Simulation summary

Task: estimate the r²SCAN result for BaSrScFeO6 [F-43m] (on the lattice of BaSrScTiO6).
Answer: avg. NN distance rNN 2.118 Å and average distance from the Fe site to its 6 nearest neighbors 1.901 Å